PET-OMat-S (machine-learned potential) predicts that ScCu2 (I4/mmm) (at 2.5 GPa) has an average volume per atom of 15 Å³/atom.